Simulation summary

According to PET-OMat-S (machine-learned potential), orthorhombic AuAg9In2 (Cmmm) (12 GPa) has an atomic volume of 17 Å^3/atom.